DFT results

crystal  space group  system  method  remark  hole mass (harmonic mean over directions) [m_e]
TiSn2S4Se2  Cm  2D slab, 1L  PBE+D3(BJ)  doubtful: the gap is so narrow that the bands may be inverted  0.282
YNbO4  P2/c  -  DFT (PBE)  -  1.794